r2SCAN predicts that Rb2Na3(N3)5 (P-1) has a theoretical density of 2.25 g/cm^3.
r2SCAN+rVV10 gives CrOF (Cmcm) a theoretical density of 4.05 g/cm^3, an energy relative to the most stable decomposition products of 76 meV/atom and an atomisation energy per atom of 5.19 eV per atom.
PBEsol predicts that TlCuMgSe$_2$ (Cccm) has a theoretical density of 6.57 g/cm^3.
r2SCAN gives RbLiBeF4 (Pna21) a theoretical density of 2.96 g/cm^3, an energy relative to the most stable decomposition products of -2 meV/atom and an atomisation energy per atom of 4.71 eV per atom.